We ran hybrid DFT (HSE06) on the (10-10) surface of Sc4RhPd2Ag [R-3m] (6.7 Å film) and found that its vacuum work function is 3.28 eV.

We ran DFT (r2SCAN) on the (100) Mo1 Pt4 Rh4 surface [I4/mmm] (slab thickness = 8.2 Å) and found that its vacuum work function is 5.17 eV.

When the (100) Cu2 Si2 Yb1 surface [I4/mmm] (slab thickness = 5.9 Å) is calculated with HISS, the vacuum work function is 4.22 eV.

When the (100) Au1 Ba1 Si1 Zn2 surface [I4mm] (slab thickness = 8.8 Å) is calculated with hybrid DFT (HSE06), the vacuum work function is 3.42 eV.

We ran MS-B86bl on the (11-20) La1 P1 S1 Y1 surface [R3m] (slab thickness = 10.1 Å) (remark: doubtful: the run may have ended in a false, metastable or unconverged electronic or spin state) and found that its vacuum work function is 2.39 eV.

When the (10-11) D019 WIr3 surface (slab thickness = 12.9 Å) is calculated with DFT (LDA), the vacuum work function is 4.92 eV.

We ran DFT (r2SCAN) on a thin film exposing the (11-20) face of Au1 In2 Ni1 (ca. 8 Å thick, outermost indium exchanged for aluminum) and found that its vacuum work function is 4.42 eV.

When a sheet of TaMoSe4 [Pm] (3 layers) is calculated with rVV10, the vacuum work function is 5.60 eV.

We ran DFT (PBEsol) on the (100) Ca1 Cu1 Mg1 surface [P4/nmm] (slab thickness = 12.7 Å) and found that its vacuum work function is 3.28 eV.

When the (11-20) surface of Y4CuZn2Ga [R-3m] (12.4 Å film) is calculated with DFT (PBEsol), the vacuum work function is 3.57 eV.

We ran optB88-vdW on the (101) Mo4 Pt1 Ta5 surface [P4/mmm] (slab thickness = 12.6 Å) (remark: doubtful: the cells may differ in a second way, such as a distortion that only some of them made, so their differences needn't come from the stated change) and found that its vacuum work function is 4.09 eV.

When the (101) surface of Ti3FeRh2 [P4/mmm] (11.2 Å film) is calculated with DFT (PBEsol), the vacuum work function is 3.66 eV.